DFT results

Sr3InO (strontium indium oxide) (space group Pm-3m) by LDA => average volume per atom 26 Å³/atom